First-principles data

AuCaBi (F-43m, cubic) by rev-vdW-DF2 => density of states within about 0.2 eV of the Fermi energy 0.128 states/eV per atom
La2Rh4NiPdB2 (I4/mmm, tetragonal), -1.5% uniaxial deformation along [001] by optB86b-vdW => density of states within about 0.2 eV of the Fermi energy 0.161 states/eV per atom
InRhTe2 (R-3m, rhombohedral) by WC => density of states within about 0.2 eV of the Fermi energy 0.579 states/eV per atom, mean carrier speed at the Fermi energy 4.637 10⁵ m/s
Ca2CuO3 (Immm, orthorhombic), +1.5% uniaxial deformation along [001] by HSE06 => density of states within about 0.2 eV of the Fermi energy 0.090 states/eV per atom, E(ε) − E(0) 1.657 meV per atom, stress along the uniaxial loading direction (positive for tension) 2.791 GPa